First-principles data

At the r2SCAN+rVV10 level, trigonal Cs₃Mn₂GeCl₉ (space group No. 164) shows a net magnetization of 0.00 μ_B/atom. At the r²SCAN level, trigonal MoSiN₂S (space group No. 156) shows a net magnetization of 0.00 μ_B/atom. At the r2SCAN+rVV10 level, monoclinic RaBe₂Cl₆ (space group No. 5) shows a net magnetization of 0.00 μ_B/atom. At the r²SCAN level, cubic Zr₄Ni₃CuPb₄ (space group No. 215) shows a net magnetization of 0.00 μ_B/atom. At the r2SCAN+rVV10 level, tetragonal Cs₂BaH₄ (space group No. 138) shows a net magnetization of 0.00 μ_B/atom. According to r2SCAN+rVV10, Bi2O3 (space group P-3m1) has a net magnetization of 0.00 μ_B/atom. At the r²SCAN level, beta-CuSCN (space group No. 186) shows a net magnetization of 0.00 μ_B/atom. At the r2SCAN+rVV10 level, hexagonal CsNbS₃ (space group No. 186) shows a net magnetization of 0.00 μ_B/atom. According to optB86b-vdW, NbO2I (space group P21/m) has a net magnetization of 0.00 μ_B/atom. According to r2SCAN+rVV10, orthorhombic Li₃BiS₃ (space group No. 31) has a net magnetization of 0.00 μ_B/atom. According to r²SCAN, cubic Li₃VSe₄ (space group No. 215) has a net magnetization of 0.00 μ_B/atom. According to r²SCAN, hexagonal YAuSi (space group No. 187) has a net magnetization of 0.00 μ_B/atom.